Calculated properties

KAgV2O6 (space group C2/c) / r2SCAN meta-GGA / mean atomic volume 15.0 A^3/atom
BeCoRhO4 (space group Pnma) / r²SCAN+U / mean atomic volume 9.5 A^3/atom
Cu3Al (space group I4/mmm) / r2SCAN meta-GGA / mean atomic volume 12.1 A^3/atom
NiAgAl (space group P4mm) / r2SCAN meta-GGA / mean atomic volume 13.6 A^3/atom
Mg3Be4Te7 (space group P3m1) / r²SCAN+rVV10 / mean atomic volume 24.5 A^3/atom
Co3IrPd2 (space group Amm2) / r2SCAN meta-GGA / mean atomic volume 13.0 A^3/atom
Pd2Cu (space group P-3m1) / r2SCAN meta-GGA / mean atomic volume 13.9 A^3/atom
Ta36SnSi17C18 (space group P-6m2) / r2SCAN meta-GGA / mean atomic volume 13.8 A^3/atom